{"formula": "Rb3Li2TiF9", "sg": "P-3m1", "xc": "r²SCAN", "conduction-band density-of-states effective mass [m0]": 45, "effective conduction band density of states (300 K) [cm⁻³]": 7.6e+21, "spacing of the two lowest CBs [eV]": 0.00, "m_h* [m0]": 5.4, "hole DOS effective mass [m0]": 9.8, "N_V (300 K) [cm⁻³]": 7.7e+20}
{"formula": "Cs3KHg2H8", "sg": "P-3m1", "xc": "r²SCAN", "conduction-band density-of-states effective mass [m0]": 0.59, "effective conduction band density of states (300 K) [cm⁻³]": 1.2e+19, "spacing of the two lowest CBs [eV]": 0.82, "m_h* [m0]": 1.6, "hole DOS effective mass [m0]": 2.4, "N_V (300 K) [cm⁻³]": 9.2e+19}
{"formula": "ErPS4", "sg": "I41/acd", "xc": "r²SCAN", "conduction-band density-of-states effective mass [m0]": 3.7, "effective conduction band density of states (300 K) [cm⁻³]": 1.8e+20, "spacing of the two lowest CBs [eV]": 0.00, "m_h* [m0]": 1.5, "hole DOS effective mass [m0]": 2.3, "N_V (300 K) [cm⁻³]": 8.5e+19}
{"formula": "Ba2 Fe1 O6 Y1", "sg": "Fm-3m", "xc": "r2SCAN+U", "conduction-band density-of-states effective mass [m0]": 3.0, "effective conduction band density of states (300 K) [cm⁻³]": 1.3e+20, "ΔE to next CB (same spin) [eV]": 0.00, "m_h* [m0]": 2.2, "hole DOS effective mass [m0]": 4.2, "N_V (300 K) [cm⁻³]": 2.1e+20}
{"formula": "O6 Se2 Te1", "sg": "P21/c", "xc": "r²SCAN", "conduction-band density-of-states effective mass [m0]": 0.49, "effective conduction band density of states (300 K) [cm⁻³]": 8.6e+18, "spacing of the two lowest CBs [eV]": 0.52, "m_h* [m0]": 0.53, "hole DOS effective mass [m0]": 1.2, "N_V (300 K) [cm⁻³]": 3.3e+19}
{"formula": "CsBeVTe3", "sg": "P21/m", "xc": "r2SCAN+rVV10", "conduction-band density-of-states effective mass [m0]": 2.4, "effective conduction band density of states (300 K) [cm⁻³]": 9.5e+19, "ΔE to next CB (same spin) [eV]": 0.00, "energy offset to the CBM of the other spin channel [eV]": 0.98, "m_h* [m0]": 0.44, "hole DOS effective mass [m0]": 0.58}
{"formula": "C14H4N2O8Zn2", "sg": "P42/mnm", "xc": "r2SCAN+rVV10", "conduction-band density-of-states effective mass [m0]": 14, "effective conduction band density of states (300 K) [cm⁻³]": 1.3e+21, "spacing of the two lowest CBs [eV]": 0.00, "m_h* [m0]": 11, "hole DOS effective mass [m0]": 14, "N_V (300 K) [cm⁻³]": 1.3e+21}
{"formula": "Au4PbP10", "sg": "R3m", "xc": "r²SCAN", "conduction-band density-of-states effective mass [m0]": 0.24, "effective conduction band density of states (300 K) [cm⁻³]": 3e+18, "spacing of the two lowest CBs [eV]": 1.10, "m_h* [m0]": 0.35, "hole DOS effective mass [m0]": 0.32, "N_V (300 K) [cm⁻³]": 4.6e+18}
{"formula": "Fe1 Nb1 O6 Sr2", "sg": "Fm-3m", "xc": "r2SCAN+U", "conduction-band density-of-states effective mass [m0]": 4.6, "effective conduction band density of states (300 K) [cm⁻³]": 2.4e+20, "ΔE to next CB (same spin) [eV]": 0.00, "m_h* [m0]": 1.3, "hole DOS effective mass [m0]": 4.2, "N_V (300 K) [cm⁻³]": 2.1e+20}
{"formula": "C24H40O6", "sg": "P-1", "xc": "r2SCAN+rVV10", "conduction-band density-of-states effective mass [m0]": 4.8, "effective conduction band density of states (300 K) [cm⁻³]": 2.6e+20, "spacing of the two lowest CBs [eV]": 0.05, "m_h* [m0]": 8.4, "hole DOS effective mass [m0]": 9.2, "N_V (300 K) [cm⁻³]": 7e+20}
{"formula": "Cr1 F6 Ru1", "sg": "R-3", "xc": "r2SCAN+U", "conduction-band density-of-states effective mass [m0]": 18, "effective conduction band density of states (300 K) [cm⁻³]": 2e+21, "ΔE to next CB (same spin) [eV]": 0.85, "energy offset to the CBM of the other spin channel [eV]": 0.97, "m_h* [m0]": 6.9, "hole DOS effective mass [m0]": 12}
{"formula": "Ba4 Cu2 O7", "sg": "P21/c", "xc": "r²SCAN", "conduction-band density-of-states effective mass [m0]": 13, "effective conduction band density of states (300 K) [cm⁻³]": 1.1e+21, "spacing of the two lowest CBs [eV]": 0.00, "m_h* [m0]": 4.8, "hole DOS effective mass [m0]": 8.8, "N_V (300 K) [cm⁻³]": 6.6e+20}
{"formula": "Sb1 Se1 Te1 Tl1", "sg": "R3m", "xc": "r2SCAN+rVV10", "conduction-band density-of-states effective mass [m0]": 0.11, "effective conduction band density of states (300 K) [cm⁻³]": 8.5e+17, "spacing of the two lowest CBs [eV]": 0.81, "m_h* [m0]": 0.14, "hole DOS effective mass [m0]": 0.12, "N_V (300 K) [cm⁻³]": 1e+18}
{"formula": "Ba1 Eu1 O6 Zr2", "sg": "P4/mmm", "xc": "r²SCAN", "conduction-band density-of-states effective mass [m0]": 0.69, "effective conduction band density of states (300 K) [cm⁻³]": 1.4e+19, "ΔE to next CB (same spin) [eV]": 0.00, "energy offset to the CBM of the other spin channel [eV]": 0.10, "hole DOS effective mass [m0]": 43, "N_V (300 K) [cm⁻³]": 7.1e+21}
{"formula": "Cs2 O12 Ti1 W3", "sg": "R-3m", "xc": "r²SCAN", "conduction-band density-of-states effective mass [m0]": 2.5, "effective conduction band density of states (300 K) [cm⁻³]": 1e+20, "spacing of the two lowest CBs [eV]": 0.00, "m_h* [m0]": 2.6, "hole DOS effective mass [m0]": 10, "N_V (300 K) [cm⁻³]": 7.9e+20}
{"formula": "Eu1 O2 Rb1", "sg": "R-3m", "xc": "r²SCAN", "conduction-band density-of-states effective mass [m0]": 14, "effective conduction band density of states (300 K) [cm⁻³]": 1.3e+21, "ΔE to next CB (same spin) [eV]": 2.59, "energy offset to the CBM of the other spin channel [eV]": 2.80, "m_h* [m0]": 2.1, "hole DOS effective mass [m0]": 2.9}